Relaxed structures from a DFT study of K on Al's site in Ga3AlAs4 (P-43m)

They can include metastable forms and reference structures, such as a clean host or a free molecule. Learned potentials proposed many of the starting structures, and made any amorphous part.

A periodic cell (Al11As48Ga36K, atomic moments summing to 1.1 μB), relaxed in r2SCAN:
96
Lattice="5.6712 11.3425 5.6712 5.6712 5.6712 -11.3425 -5.6712 11.3425 -5.6712" pbc="T T T"
As 1.395 15.553 -12.75
K 5.657 6.58 -11.332
Al -0.036 11.386 -11.339
Ga 2.837 14.152 -11.337
Al 0.007 17.002 -11.341
Ga 2.841 19.849 -11.321
As 4.262 9.894 -9.936
As 1.424 12.745 -9.918
As -1.414 15.577 -9.933
As 4.253 15.575 -9.926
As 1.415 18.424 -9.929
As 4.247 21.287 -9.925
Ga 2.832 11.311 -8.498
Ga 5.664 14.148 -8.504
Ga 0.003 14.161 -8.504
Ga 2.845 17.005 -8.517
Ga -0.002 19.842 -8.51
Ga 5.648 19.849 -8.517
Ga 2.819 22.691 -8.496
Ga 5.602 25.53 -8.546
Ga 5.662 8.576 -8.376
As 4.243 7.055 -7.089
As 1.412 9.905 -7.088
As -1.415 12.728 -7.101
As 4.244 12.742 -7.087
As 1.426 15.591 -7.103
As 7.078 15.552 -7.073
As 4.257 18.424 -7.094
As 1.411 21.262 -7.088
As 7.016 21.344 -7.117
As 4.23 24.115 -7.083
As 7.107 10.002 -7.016
Al 0.003 5.717 -5.707
Ga 2.839 8.488 -5.67
Al 0.003 11.331 -5.665
Ga -2.703 14.247 -5.681
Ga 2.833 14.171 -5.674
Al 0.055 17.043 -5.691
Al 5.674 17.005 -5.683
Ga 2.856 19.858 -5.676
Ga 8.375 19.922 -5.666
Al 5.65 11.372 -5.619
Ga 8.542 14.185 -5.602
As -1.406 9.884 -4.277
As 1.417 12.752 -4.258
As 4.256 15.592 -4.264
As 9.966 15.626 -4.3
As 1.44 18.445 -4.274
As 4.275 21.278 -4.275
As 1.426 7.075 -4.247
As 4.24 9.918 -4.248
As 7.069 12.771 -4.235
As -1.341 15.671 -4.236
As 7.094 18.399 -4.247
As -3.756 13.156 -3.759
Ga 8.534 16.911 -2.861
Ga 2.848 17.02 -2.854
Ga 5.669 19.843 -2.858
Ga 2.846 5.64 -2.84
Ga 0.006 8.482 -2.835
Ga 2.828 11.333 -2.828
Ga 0.023 14.175 -2.829
Ga 5.668 14.187 -2.819
Ga -2.814 17.047 -2.817
Ga 0.073 19.86 -2.799
Ga 2.81 22.584 -2.807
Ga -2.733 11.221 -2.732
As 1.41 4.224 -1.41
As -1.414 7.071 -1.416
As 4.258 7.07 -1.428
As 1.419 9.905 -1.419
As -1.371 12.765 -1.371
As 4.253 12.752 -1.418
As 1.422 15.615 -1.426
As 7.066 15.608 -1.397
As 4.258 18.446 -1.442
As -1.402 18.457 -1.406
As 1.367 21.308 -1.371
Ga 2.795 19.865 -0.07
Al 0 5.655 -0.001
Ga 2.841 8.477 -0.009
Al 0.001 11.304 0
Al 5.662 11.333 0
Ga 2.831 14.177 -0.026
Ga 8.485 14.172 -0.003
Al 0.003 17.023 -0.001
As 4.229 15.67 1.347
As 1.413 7.072 1.41
As 4.274 9.88 1.404
As 7.1 12.727 1.418
As 1.37 12.771 1.365
As 1.404 18.457 1.401
Ga 2.73 11.223 2.727
Ga 5.685 14.249 2.704
Ga 2.815 17.046 2.814
As 3.759 13.153 3.753

A periodic cell (Al5As24Ga18K, charge -1, atomic moments summing to 0.5 μB), relaxed in r2SCAN with forces of up to 0.14 eV/Å left:
48
Lattice="-5.6712 -5.6712 5.6712 -5.6712 5.6712 5.6712 -5.6712 0 -11.3425" pbc="T T T"
Ga -8.538 -0.024 -8.417
As -7.049 1.418 -7.123
As -9.941 -1.417 -6.99
As -9.938 4.271 -7.012
Al -5.685 -0.02 -5.726
Ga -8.482 2.84 -5.723
Ga -8.48 -2.883 -5.604
Al -11.368 0.002 -5.618
As -9.926 -4.3 -4.291
As -7.035 -1.422 -4.253
As -9.869 1.393 -4.265
As -12.736 -1.425 -4.213
As -13.107 3.756 -3.774
Ga -11.221 -2.857 -2.859
Ga -2.863 0 -2.948
Ga -14.171 -0.076 -2.756
Ga -8.458 -0.01 -2.844
Ga -11.223 2.716 -2.729
As -7.046 1.439 -1.452
As -7.085 -4.219 -1.425
As -9.893 -1.385 -1.408
As -4.186 -1.415 -1.411
As -9.868 4.258 -1.409
As -12.721 1.344 -1.334
Al -5.62 0.054 -0.064
Ga -8.477 -2.799 -0.009
K -0.952 0.039 -0.009
Ga -8.469 2.825 -0.002
Al -11.32 -0.046 0.061
As -9.957 -4.249 1.329
As -7.016 -1.342 1.337
As -12.746 -1.442 1.438
As -9.885 1.411 1.419
As -4.184 1.403 1.384
As -7.051 4.215 1.427
Ga -11.302 -2.821 2.82
Ga -5.544 -2.751 2.751
Ga -14.167 0.05 2.799
Ga -8.451 0.003 2.822
Ga -11.291 2.834 2.837
Ga -5.536 2.848 2.861
As -7.492 -3.731 3.728
As -9.965 -1.325 4.248
As -7.034 1.416 4.24
Ga -8.541 -2.714 5.667
Al -11.417 0.017 5.671
Ga -8.526 2.714 5.681
As -9.94 1.318 7.098

A periodic cell (Al5As24Ga18K, charge -1, atomic moments summing to 0.5 μB), relaxed in r2SCAN:
48
Lattice="-5.6712 -5.6712 5.6712 -5.6712 5.6712 5.6712 -5.6712 0 -11.3425" pbc="T T T"
K -5.926 -0.095 -10.493
As -7.051 1.406 -7.177
Ga -8.523 2.859 -5.819
Ga -8.402 -2.724 -5.738
Al -5.611 0.05 -5.747
As -6.997 -1.321 -4.304
As -9.902 1.424 -4.32
As -9.605 -3.926 -4.1
Ga -5.662 -2.805 -2.869
Ga -8.499 0.013 -2.886
Ga -2.802 0.074 -2.886
Ga -11.291 -2.753 -2.85
Ga -11.316 2.71 -2.793
As -4.237 -1.384 -1.479
As -7.078 1.428 -1.47
As -9.905 4.271 -1.498
As -9.914 -1.344 -1.4
As -12.766 1.338 -1.381
Al -5.661 0.012 -0.056
Ga -8.504 2.839 -0.052
Ga -8.475 -2.793 -0.045
Al -11.341 -0.005 0.058
As -9.9 -4.219 1.339
As -4.242 1.423 1.334
As -12.775 -1.452 1.382
As -7.065 -1.375 1.366
As -9.917 1.443 1.402
As -7.11 4.225 1.399
Ga -5.742 -2.86 2.81
Ga -11.327 -2.836 2.783
Ga -8.503 0.003 2.802
Ga -14.1 0.058 2.808
Ga -5.595 2.858 2.808
Ga -2.976 0.01 2.882
As -7.064 -4.277 4.207
As -9.945 -1.398 4.214
As -7.074 1.423 4.202
As -4.35 -1.419 4.292
As -12.702 1.436 4.265
As -4.334 4.284 4.281
Ga -8.473 -2.85 5.54
Ga -8.629 2.714 5.57
Al -11.371 -0.048 5.668
Al -5.732 0.01 5.696
As -7.12 -1.425 7.067
As -9.999 1.329 7.094
As -7.668 3.664 7.565
Ga -8.566 -0.086 8.53

A periodic cell (Al11As48Ga36K, charge -2), relaxed in r2SCAN:
96
Lattice="5.6712 11.3425 5.6712 5.6712 5.6712 -11.3425 -5.6712 11.3425 -5.6712" pbc="T T T"
K 0.54 17.506 -16.458
As 1.393 15.602 -12.784
As 4.257 24.138 -12.755
As 4.359 18.433 -12.653
Ga 2.831 14.207 -11.359
Al 0.003 17.035 -11.355
Al 0.014 11.366 -11.345
Ga 2.847 19.889 -11.345
As 4.237 9.926 -9.947
As 1.431 12.777 -9.931
As -1.413 15.615 -9.926
As 4.27 15.603 -9.928
As 1.422 18.453 -9.934
As 7.121 18.455 -9.89
As 4.26 21.304 -9.916
Ga 0.024 8.505 -8.525
Ga 2.843 11.349 -8.511
Ga -0.004 14.178 -8.512
Ga 5.68 14.19 -8.49
Ga 2.851 17.027 -8.522
Ga 5.682 19.879 -8.505
Ga 2.835 22.705 -8.482
Ga 5.575 25.536 -8.533
Ga 5.667 8.615 -8.423
As 4.239 7.088 -7.106
As 1.415 9.943 -7.084
As -1.433 12.759 -7.103
As 4.249 12.775 -7.075
As 1.426 15.611 -7.109
As 7.099 15.605 -7.085
As 4.27 18.442 -7.097
As 1.415 21.28 -7.076
As 7.079 21.318 -7.095
As 7.06 10.058 -6.976
As 4.247 24.105 -7.047
Ga 8.512 19.837 -5.76
Al -0.005 5.696 -5.656
Ga 2.83 8.505 -5.676
Al -0.012 11.364 -5.667
Ga 2.832 14.2 -5.669
Ga -2.753 14.284 -5.677
Al 5.693 17.029 -5.67
Al 0.092 17.095 -5.702
Ga 2.884 19.887 -5.673
Ga 2.817 2.834 -5.646
Al 5.638 11.421 -5.579
Ga 8.489 14.178 -5.624
As -1.441 9.931 -4.277
As 4.267 15.61 -4.254
As 9.873 15.573 -4.273
As -1.306 15.729 -4.283
As 7.119 18.437 -4.26
As 1.48 18.464 -4.278
As 4.31 21.291 -4.27
As 1.41 7.107 -4.24
As 4.231 9.939 -4.245
As 1.408 12.782 -4.248
As 7.06 12.79 -4.19
As -3.489 13.554 -3.49
Ga -2.854 5.708 -2.854
Ga 8.503 16.938 -2.851
Ga 2.83 5.678 -2.828
Ga -0.017 8.536 -2.839
Ga 5.671 8.527 -2.838
Ga -2.751 11.365 -2.751
Ga 2.819 11.355 -2.82
Ga -0.005 14.219 -2.824
Ga 5.667 14.214 -2.786
Ga -2.815 17.034 -2.815
Ga 2.859 17.034 -2.835
Ga 0.047 19.852 -2.848
Ga 2.819 22.611 -2.838
As 1.396 21.251 -1.463
As 1.395 4.256 -1.434
As -1.416 7.102 -1.416
As 4.265 7.103 -1.42
As 1.414 9.932 -1.398
As 4.243 12.77 -1.399
As 1.425 15.632 -1.411
As 7.071 15.619 -1.359
As 4.294 18.435 -1.424
Ga 2.809 19.868 -0.096
Al 0.004 5.678 0.005
Ga 2.852 8.519 0.012
Al 5.672 11.358 0.022
Ga 2.835 14.207 0.012
Al 0.004 17.057 0.005
Al 0.072 11.354 0.074
As 1.421 7.096 1.423
As 4.258 9.935 1.429
As 7.081 12.767 1.449
As 4.246 15.646 1.408
As 1.412 18.483 1.412
Ga 5.582 14.167 2.841
Ga 2.869 11.39 2.87
As 4.259 12.748 4.258

A periodic cell (Al11As48Ga36K, atomic moments summing to 1.1 μB), relaxed in r2SCAN:
96
Lattice="5.6712 11.3425 5.6712 5.6712 5.6712 -11.3425 -5.6712 11.3425 -5.6712" pbc="T T T"
Ga 0.116 14.064 -14.056
As 1.461 15.617 -12.747
Ga 2.837 19.852 -11.35
Ga 2.78 8.631 -11.329
Al -0.019 11.34 -11.28
Ga -2.83 14.177 -11.32
Ga 2.856 14.18 -11.328
Al 0.008 17.003 -11.339
As 4.292 9.928 -9.911
As 1.43 12.761 -9.917
As -1.405 15.596 -9.918
As 4.277 15.597 -9.915
As 1.426 18.428 -9.925
As 4.25 21.278 -9.931
Ga 0.027 8.507 -8.51
Ga 5.779 8.481 -8.536
Ga 2.854 11.341 -8.506
Ga 0 14.164 -8.495
Ga 5.7 14.174 -8.502
Ga 2.844 17.009 -8.506
Ga 0.006 19.846 -8.508
Ga 5.657 19.861 -8.513
Ga 2.831 22.663 -8.489
Ga 2.78 5.684 -8.383
As 4.294 7.104 -7.089
As 1.432 9.928 -7.086
As 7.098 9.946 -7.076
As -1.418 12.753 -7.085
As 4.266 12.764 -7.087
As 1.418 15.596 -7.095
As 7.128 15.61 -7.074
As 4.267 18.429 -7.091
As 1.415 21.258 -7.073
As 7.027 21.341 -7.103
As 4.242 24.051 -7.026
Al -0.023 5.733 -5.676
Ga 2.838 8.494 -5.677
Al 0.001 11.344 -5.673
Al 5.633 11.303 -5.676
Ga 8.448 14.046 -5.677
Ga 2.839 14.181 -5.678
Al 0.005 17.007 -5.681
Al 5.68 17.013 -5.673
K 10.418 17.008 -5.688
Ga 2.849 19.842 -5.665
Ga -2.837 14.135 -5.612
As 1.422 7.09 -4.25
As -1.416 9.929 -4.265
As -4.29 12.712 -4.317
As 1.425 12.764 -4.258
As -1.405 15.605 -4.261
As 4.265 15.595 -4.258
As 1.424 18.413 -4.283
As 7.127 18.417 -4.269
As 4.238 9.905 -4.248
As 7.019 12.69 -4.229
As 4.265 21.246 -4.24
As 9.543 15.101 -3.755
Ga 0.114 2.951 -2.95
Ga -2.856 11.395 -2.897
Ga -2.828 5.694 -2.838
Ga 2.849 5.675 -2.831
Ga -0.001 8.519 -2.849
Ga 2.827 11.338 -2.837
Ga 0.004 14.186 -2.843
Ga 5.655 14.174 -2.824
Ga -2.813 17.015 -2.832
Ga 2.848 17.028 -2.849
Ga 0.111 19.876 -2.814
Ga 2.833 22.616 -2.781
As 1.455 4.261 -1.394
As -1.405 7.095 -1.415
As 4.265 7.09 -1.419
As 1.417 9.92 -1.415
As -1.433 12.769 -1.442
As 4.242 12.752 -1.412
As 1.424 15.612 -1.431
As -1.377 18.439 -1.434
As 4.265 18.449 -1.441
As 1.385 21.317 -1.365
As 7.026 15.584 -1.346
Al -0.043 11.336 -0.052
Ga 2.832 19.901 -0.067
Al 0.01 5.676 -0.008
Ga 2.851 8.509 0
Al 5.675 11.353 0.003
Ga 2.83 14.191 -0.018
Al 0.009 17.017 0.004
As 1.345 12.775 1.343
As 1.434 7.086 1.416
As 4.29 9.911 1.417
As 7.128 12.728 1.423
As 4.243 15.657 1.366
As 1.453 18.436 1.388
Ga 2.775 11.333 2.706
As 3.86 13.264 3.75

A periodic cell (Al11As48Ga36K, charge -1, atomic moments summing to 0.6 μB), relaxed in r2SCAN:
96
Lattice="5.6712 11.3425 5.6712 5.6712 5.6712 -11.3425 -5.6712 11.3425 -5.6712" pbc="T T T"
K 0.455 17.437 -16.509
Ga 2.823 11.369 -14.188
As 1.39 15.599 -12.778
As 4.348 18.473 -12.664
Ga 2.834 14.197 -11.351
Al 0.014 11.356 -11.341
Al 0.009 17.033 -11.34
Ga 2.853 19.891 -11.299
As 4.251 9.919 -9.944
As 1.431 12.767 -9.928
As -1.412 15.608 -9.925
As 4.263 15.604 -9.928
As 1.424 18.447 -9.918
As 7.104 18.454 -9.908
As 4.272 21.306 -9.899
As 7.089 24.145 -9.922
Ga 0.02 8.502 -8.522
Ga 2.845 11.342 -8.505
Ga 0 14.175 -8.511
Ga 5.68 14.193 -8.491
Ga 2.853 17.024 -8.508
Ga 5.689 19.872 -8.493
Ga 2.837 22.705 -8.475
Ga 5.577 25.519 -8.531
Ga 5.647 8.649 -8.369
As 4.244 7.075 -7.1
As 1.416 9.936 -7.083
As -1.425 12.747 -7.098
As 4.254 12.769 -7.081
As 1.426 15.599 -7.103
As 7.096 15.603 -7.085
As 4.272 18.44 -7.089
As 1.419 21.278 -7.072
As 7.085 21.314 -7.087
As 7.103 10.048 -6.976
As 4.251 24.1 -7.038
Ga 8.508 19.829 -5.752
Al -0.005 5.687 -5.654
Ga 2.83 8.502 -5.672
Al 0.003 11.362 -5.661
Ga 2.844 14.197 -5.667
Ga -2.699 14.319 -5.702
Al 5.694 17.026 -5.666
Al 0.082 17.078 -5.701
Ga 2.876 19.878 -5.671
Ga 2.82 2.832 -5.648
Al 5.635 11.404 -5.588
Ga 8.475 14.165 -5.631
As -1.434 9.928 -4.279
As 4.271 15.607 -4.251
As 1.472 18.447 -4.276
As 7.117 18.435 -4.254
As 4.308 21.282 -4.268
As 1.414 7.096 -4.241
As 4.235 9.925 -4.244
As 1.423 12.777 -4.246
As 7.058 12.77 -4.198
As 9.842 15.537 -4.246
As -1.308 15.717 -4.241
As -3.614 13.412 -3.62
Ga 0.044 19.847 -2.857
Ga 2.837 5.673 -2.827
Ga -0.008 8.525 -2.837
Ga 5.674 8.525 -2.827
Ga 2.833 11.353 -2.817
Ga 0.041 14.219 -2.817
Ga 5.67 14.206 -2.793
Ga 8.489 16.932 -2.847
Ga 2.866 17.033 -2.833
Ga 2.82 22.608 -2.846
Ga -2.71 11.325 -2.711
As 1.415 21.231 -1.478
As 1.398 4.251 -1.421
As -1.414 7.098 -1.412
As 4.261 7.098 -1.415
As 1.414 9.932 -1.406
As 4.252 12.768 -1.397
As 1.441 15.635 -1.398
As 7.068 15.611 -1.356
As 4.299 18.431 -1.419
As -1.405 18.469 -1.406
Ga 2.808 19.853 -0.092
Al 0.011 5.682 0.012
Ga 2.852 8.523 0.011
Al 5.676 11.354 0.024
Ga 2.846 14.2 0.019
Al 0.008 17.053 0.01
Al 0.056 11.349 0.057
As 1.423 7.101 1.424
As 4.258 9.932 1.427
As 7.087 12.765 1.447
As 4.252 15.642 1.416
Ga 2.849 11.378 2.849
Ga 5.592 14.159 2.836
Ga 2.862 5.721 2.861
As 4.227 12.759 4.225

A periodic cell (Al11As48Ga36K, charge +1, atomic moments summing to 1.6 μB), relaxed in r2SCAN:
96
Lattice="5.6712 11.3425 5.6712 5.6712 5.6712 -11.3425 -5.6712 11.3425 -5.6712" pbc="T T T"
Ga 0.051 14.048 -14.098
As 1.418 15.565 -12.742
As 4.286 18.425 -12.721
Al -0.04 11.33 -11.277
Al 5.671 11.319 -11.341
Ga 2.846 14.141 -11.332
Al 0.001 16.986 -11.331
Al 5.664 16.969 -11.341
Ga 2.833 19.824 -11.32
Al 5.662 22.661 -11.333
K 5.138 6.17 -10.808
As 7.037 18.422 -9.955
As 4.259 9.888 -9.929
As 1.421 12.738 -9.915
As 7.084 12.732 -9.926
As -1.411 15.566 -9.923
As 4.248 15.572 -9.919
As 1.411 18.404 -9.919
As 4.241 21.256 -9.917
Ga 2.83 11.312 -8.498
Ga 5.656 14.138 -8.512
Ga 0.007 14.154 -8.498
Ga 2.83 16.985 -8.499
Ga -0.008 19.827 -8.505
Ga 5.641 19.828 -8.502
Ga 2.814 22.645 -8.488
Ga 8.496 22.676 -8.505
Ga 5.685 8.565 -8.415
As 4.255 7.051 -7.092
As 1.409 9.901 -7.088
As -1.407 12.715 -7.105
As 4.239 12.736 -7.083
As 1.41 15.584 -7.079
As 7.065 15.568 -7.09
As 4.244 18.409 -7.081
As 1.401 21.238 -7.073
As 7.009 21.312 -7.097
As 7.109 9.968 -7.023
As 4.219 24.042 -7.033
Al -0.046 5.704 -5.661
Ga 2.814 8.476 -5.674
Al 0.001 11.325 -5.659
Ga 8.414 14.042 -5.726
Ga -2.715 14.237 -5.726
Ga 2.824 14.163 -5.669
Al 0.038 17.043 -5.669
Al 5.656 16.989 -5.671
Ga 2.839 19.837 -5.657
Ga 8.411 19.91 -5.683
Al 5.612 11.317 -5.64
Ga 2.821 25.493 -5.641
As -1.41 9.878 -4.272
As 4.245 15.579 -4.252
As 7.088 18.398 -4.257
As 1.416 7.056 -4.247
As 4.225 9.881 -4.246
As 1.415 12.741 -4.249
As 7.022 12.695 -4.218
As -1.355 15.636 -4.244
As 1.425 18.442 -4.233
As 4.234 21.245 -4.221
As -3.849 13.069 -3.931
As 9.582 15.159 -3.92
Ga 0.059 2.884 -2.932
Ga 2.85 5.647 -2.842
Ga 0.002 8.477 -2.836
Ga -2.741 11.255 -2.77
Ga 2.816 11.311 -2.832
Ga 0.016 14.165 -2.829
Ga 5.635 14.157 -2.822
Ga -2.825 17.009 -2.839
Ga 2.836 17.009 -2.835
Ga 5.66 19.83 -2.831
Ga 0.063 19.888 -2.776
Ga 2.776 22.596 -2.761
Ga 8.408 16.968 -2.743
As 1.423 4.241 -1.416
As -1.415 7.058 -1.417
As 4.255 7.063 -1.419
As 1.411 9.891 -1.41
As 4.233 12.727 -1.412
As 1.418 15.591 -1.413
As -1.397 18.41 -1.429
As 4.231 18.438 -1.418
As 7.008 15.553 -1.34
As 1.29 21.366 -1.293
Ga 2.773 19.894 -0.062
Ga 2.838 8.472 -0.003
Al 5.655 11.322 0.003
Ga 2.821 14.155 -0.01
As 4.269 9.875 1.411
As 7.098 12.704 1.425
As 4.225 15.615 1.385
As 1.431 18.41 1.396
Ga 2.762 11.251 2.734
As 3.921 13.062 3.854

A periodic cell (Al11As48Ga36K, charge -2), relaxed in r2SCAN:
96
Lattice="5.6712 11.3425 5.6712 5.6712 5.6712 -11.3425 -5.6712 11.3425 -5.6712" pbc="T T T"
Ga 2.851 22.709 -14.16
As 4.252 12.766 -12.758
As 1.423 15.633 -12.791
As 4.275 18.445 -12.728
Ga 2.828 14.197 -11.365
Al -0.01 17.011 -11.356
Al 5.669 11.337 -11.338
Al 5.665 17.014 -11.323
Ga 2.84 19.868 -11.331
Al 5.66 22.701 -11.321
Al 0.006 11.278 -11.247
As 4.259 9.91 -9.936
As 1.426 12.776 -9.927
As 7.086 12.764 -9.925
As -1.428 15.604 -9.932
As 4.243 15.594 -9.918
As 1.41 18.433 -9.932
As 7.059 18.43 -9.921
As 4.243 21.287 -9.898
Ga 5.772 8.52 -8.541
Ga 2.849 11.335 -8.53
Ga -0.009 14.173 -8.511
Ga 5.681 14.184 -8.495
Ga 2.838 17.023 -8.499
Ga 5.671 19.859 -8.491
Ga 2.808 22.691 -8.471
Ga 8.457 22.704 -8.48
Ga 5.653 25.428 -8.404
As 4.279 7.105 -7.119
As 1.416 9.932 -7.097
As 7.088 9.961 -7.061
As -1.416 12.77 -7.089
As 4.245 12.757 -7.091
As 1.419 15.593 -7.097
As 7.1 15.615 -7.094
As 4.265 18.429 -7.075
As 1.401 21.253 -7.065
As 7.059 21.288 -7.059
As 4.258 23.996 -6.955
Ga 8.543 19.828 -5.752
Ga 2.812 8.471 -5.693
Al -0.01 11.342 -5.673
Al 5.58 11.271 -5.66
Ga 8.419 14.095 -5.667
Ga 2.838 14.177 -5.664
Al 0.028 17.026 -5.678
Al 5.684 17.001 -5.654
Ga 2.849 19.845 -5.652
Al -0.094 5.678 -5.57
Ga -2.785 14.233 -5.647
K 10.853 16.545 -4.998
As -1.445 9.948 -4.264
As 6.964 12.657 -4.257
As 1.406 12.766 -4.252
As -4.176 12.85 -4.297
As 1.43 18.42 -4.267
As 7.11 18.432 -4.266
As 1.391 7.097 -4.238
As 4.189 9.875 -4.237
As 4.257 15.591 -4.239
As -1.373 15.651 -4.243
As 4.266 21.231 -4.205
As 9.135 14.813 -3.474
Ga -2.835 11.448 -2.868
Ga 2.822 5.672 -2.829
Ga -0.027 8.534 -2.842
Ga 5.663 8.496 -2.825
Ga 2.813 11.34 -2.817
Ga 0.004 14.194 -2.817
Ga 5.667 14.163 -2.797
Ga 2.845 17.018 -2.824
Ga 5.686 19.804 -2.818
Ga 0.083 19.88 -2.816
Ga 2.818 22.644 -2.807
Ga 8.407 16.999 -2.731
As 1.415 4.262 -1.42
As 4.245 7.089 -1.405
As 1.401 9.924 -1.401
As 4.232 12.749 -1.39
As 1.416 15.616 -1.399
As 4.264 18.416 -1.393
As -1.396 18.459 -1.417
As 1.395 21.325 -1.408
As 6.967 15.618 -1.281
Ga 2.81 19.892 -0.078
Ga 2.848 8.524 0.028
Al 5.661 11.333 0.031
Ga 2.814 14.177 0.026
Ga 8.476 14.157 0.02
As 7.072 12.755 1.445
As 1.414 18.465 1.407
As 4.254 9.933 1.455
As 4.189 15.604 1.471
Ga 2.869 11.427 2.864
Ga 5.625 14.172 2.854
As 4.312 12.755 4.266

A periodic cell (Al5As24Ga18K, charge -2), relaxed in r2SCAN with forces of up to 0.22 eV/Å left:
48
Lattice="-5.6712 -5.6712 5.6712 -5.6712 5.6712 5.6712 -5.6712 0 -11.3425" pbc="T T T"
As -7.063 1.334 -7.171
As -9.912 -1.465 -7.066
As -9.853 4.101 -7.098
Al -5.671 -0.055 -5.779
Ga -8.455 2.747 -5.741
Ga -8.492 -2.888 -5.596
As -4.309 1.37 -4.376
As -12.696 -1.451 -4.271
As -7.034 -1.42 -4.277
As -9.904 1.383 -4.277
As -12.697 4.172 -4.271
As -9.842 -4.272 -4.177
Ga -8.491 -0.027 -2.872
Ga -2.884 -0.05 -2.924
Ga -11.252 -2.872 -2.836
Ga -14.165 -0.141 -2.797
Ga -11.377 2.763 -2.844
As -7.064 1.431 -1.5
As -9.895 4.184 -1.455
As -7.089 -4.238 -1.393
As -4.202 -1.482 -1.416
As -9.927 -1.381 -1.406
As -12.774 1.365 -1.398
Al -5.623 0.037 -0.132
Ga -8.511 -2.809 -0.004
Al -11.345 0.003 0.014
Ga -8.471 2.807 -0.017
As -7.037 -1.314 1.294
As -12.759 -1.438 1.385
As -4.204 1.33 1.359
As -9.905 1.406 1.414
As -7.045 4.19 1.424
Ga -5.663 -2.769 2.749
Ga -11.31 -2.82 2.773
Ga -2.8 -0.154 2.784
Ga -14.144 -0.003 2.849
Ga -8.485 -0.02 2.827
Ga -11.318 2.819 2.836
Ga -5.558 2.754 2.823
As -7.811 -3.559 3.523
As -7.067 1.392 4.239
As -10.01 -1.328 4.264
K -6.043 -5.157 5.137
Al -5.65 -0.027 5.645
Ga -8.562 -2.768 5.676
Al -11.392 0.046 5.71
Ga -8.466 2.767 5.753
As -9.921 1.347 7.139

A periodic cell (Al11As48Ga36K, charge -2), relaxed in r2SCAN:
96
Lattice="5.6712 11.3425 5.6712 5.6712 5.6712 -11.3425 -5.6712 11.3425 -5.6712" pbc="T T T"
As 1.438 18.419 -15.555
Ga 2.823 17.039 -14.177
Ga 2.855 22.702 -14.15
As 1.411 15.591 -12.761
As 4.241 18.439 -12.765
As 4.25 12.746 -12.749
As 4.264 24.13 -12.743
Al 5.611 16.988 -11.396
Ga 2.763 8.583 -11.333
Al 5.667 11.323 -11.332
Al -0.065 11.412 -11.33
Ga 2.812 14.163 -11.341
Al -0.004 16.999 -11.341
Ga 2.836 19.861 -11.336
Al 5.672 22.701 -11.337
As 6.988 18.411 -10.023
As 4.274 9.904 -9.897
As 1.404 12.759 -9.904
As 7.087 12.752 -9.921
As -1.42 15.587 -9.912
As 4.242 15.577 -9.928
As 1.414 18.429 -9.927
As 4.247 21.286 -9.919
As 7.085 24.115 -9.923
Ga 8.426 17.002 -8.581
Ga 5.755 8.479 -8.481
Ga 2.839 11.322 -8.502
Ga -0.023 14.151 -8.476
Ga 5.683 14.177 -8.491
Ga 2.844 17.011 -8.507
Ga 0.001 19.848 -8.501
Ga 5.684 19.864 -8.512
Ga 2.819 22.696 -8.497
Ga 8.49 22.686 -8.517
Ga 5.627 25.516 -8.503
As 9.161 19.181 -7.842
As 4.262 7.075 -7.093
As 1.416 9.917 -7.082
As 7.087 9.966 -7.053
As -1.441 12.743 -7.061
As 4.247 12.758 -7.086
As 1.419 15.588 -7.097
As 7.107 15.578 -7.067
As 4.271 18.429 -7.094
As 1.412 21.271 -7.078
As 6.994 21.377 -7.065
As 4.202 24.13 -7.068
Al 0.021 5.739 -5.737
Ga 2.849 8.488 -5.675
Al -0.011 11.326 -5.661
Ga 2.836 14.174 -5.663
Al 0.014 17.009 -5.687
Al 5.693 17.014 -5.67
Ga 2.853 19.847 -5.675
Al 5.652 11.346 -5.647
Ga -2.836 14.15 -5.569
Ga 8.537 14.183 -5.576
As 1.427 7.09 -4.251
As 4.261 15.599 -4.257
As 1.427 18.414 -4.296
As 4.277 21.272 -4.278
As -1.427 9.917 -4.244
As 4.239 9.923 -4.243
As 1.407 12.758 -4.25
As 7.05 12.752 -4.242
As -1.395 15.634 -4.248
As 9.963 15.583 -4.233
As 7.12 18.406 -4.239
Ga -0.007 2.924 -2.913
Ga 5.687 19.85 -2.868
Ga 2.829 5.65 -2.817
Ga -0.009 8.491 -2.837
Ga 2.828 11.344 -2.817
Ga -0.003 14.19 -2.827
Ga 5.667 14.179 -2.814
Ga 8.544 16.919 -2.833
Ga 2.842 17.023 -2.848
Ga 0.091 19.838 -2.807
Ga 2.84 22.58 -2.794
As 4.277 18.452 -1.466
As 1.427 4.234 -1.388
As 4.251 7.087 -1.418
As 1.412 9.907 -1.418
As 4.248 12.761 -1.394
As 1.418 15.616 -1.421
As 7.072 15.596 -1.391
As 1.463 21.213 -1.392
Ga 2.847 8.505 0.022
Al 5.668 11.341 0.028
Ga 2.825 14.194 0.015
Ga 8.471 14.172 0.031
Ga 2.85 19.828 -0.031
As 4.271 15.714 1.318
As 4.274 9.906 1.445
As 7.094 12.731 1.461
K 5.202 11.859 5.117
